Calculated properties

Calculations on PdGaAl2 [P21/m] with r²SCAN yield a ΔHf of -0.4 eV atom⁻¹.

Calculations on Tl2UBr2Cl4 [C2/m, No. 12] with r2SCAN+U shifted to the HSE06 gap yield a refractive index at 589 nm for light polarized at 48° to a of 1.90, a refractive index at 589 nm for light polarized along b of 1.91 and a n(589 nm) at 13° from c of 1.93.

Calculations on Li5Zr3S8 [R-3m, No. 166] with r²SCAN yield a free-carrier plasma energy without interband screening of 2.38 eV, a minimum Drude plasma frequency over polarization directions of 1.69 eV, a lowest plasmon energy ħω_pl of 0.98 eV, a width of the transparency window above the plasmon of 0.20 eV, an αs (opaque sample) of 76 % and a visible light transmittance of a 10 nm film of 80 %.

Calculations on Ta4CoAs [P4/mcc, No. 124] with r²SCAN yield a CIELAB lightness L* of 79, an a* of 0.00, a b* value of 0.00 and a CIE 1976 a,b chroma of 0.00.